DFT results

Y3PtAg2 intermetallic (space group P4/mmm, #123) by PBEsol -> elastic modulus C33 121.7 GPa, elastic modulus C44 38.82 GPa, Voigt-Reuss-Hill Poisson ratio ν_VRH 0.319, polycrystalline P-wave velocity 3.996 km/s, polycrystalline transverse sound velocity 2.061 km/s, Debye temperature Θ_D from the average sound velocity 244.7 K
Sn2GeS6 (space group R-3), at 3 GPa by rev-vdW-DF2 -> m_h* (harmonic average over directions) 0.591 m_0
lanthanum cobalt germanide LaCoGe (space group P4/nmm, #129), spins alternating (001) planes by vdW-DF-cx -> net spin moment 0.00 μB/atom
Na2Ta2Se3S (space group P3m1) by PBEsol -> m_h* (harmonic average over directions) 0.698 m_0, Hill shear modulus 46.88 GPa, E_Hill 116.1 GPa, elastic modulus C11 155.6 GPa, elastic modulus C12 41.90 GPa
copper niobium oxide CuNbO3 (space group R-3, #148) by evGW0@r2SCAN -> strong optical absorption onset E_onset at 10 μm⁻¹ 1.988 eV, reflectance R at λ = 589 nm 38.80 %, index of refraction n for 589 nm light 4.060, k (589 nm) 0.967, index of refraction n for 193 nm light 2.383, k (193 nm) 1.238
Zr2CrMnCo2 intermetallic (space group Cmcm, #63), +1.5% biaxial strain in the (100) plane by PBEsol (remark: doubtful) -> near-Fermi-level density of states (DOS, window half-width ≈ 0.4 eV) 1.218 states/eV per atom, spin polarization near the Fermi level -7.37 %, maximum spin magnetic moment on a single atom 1.667 μ_B, strain energy E_s 6.683 meV/atom, avg. in-plane stress (+ = tension) 5.066 GPa
15R-zinc(II) sulfide, +0.75% uniaxial strain along [0001] by HSE06 -> theoretical E_g (direct) 3.299 eV, m_h* (harmonic average over directions) 0.486 m_0, strain energy E_s 0.382 meV/atom, uniaxial stress σ (positive in tension) 0.819 GPa [experiment: unstrained ZnS (phase not stated): hole mass = 0.58 m_e; unstrained ZnS (sphalerite, F-43m): band gap = 3.67 eV]
Cs2CuAuCl2Br4 (space group I4/mmm, #139), -3% uniaxial strain along [100], other dimensions held by HSE06 -> theoretical E_g (direct) 1.224 eV, strain energy E_s 2.268 meV/atom, uniaxial stress σ (positive in tension) -0.662 GPa